| formula | space group | functional | remark | top optical phonon [cm⁻¹] |
|---|---|---|---|---|
| LuTaO₄ (lutetium orthotantalate) | C2/m | MACE-MPA-0 (machine-learned potential) | without LO-TO splitting | 828 |
| VPd₅ | Cmmm | GGA-PBEsol | without LO-TO splitting | 230 |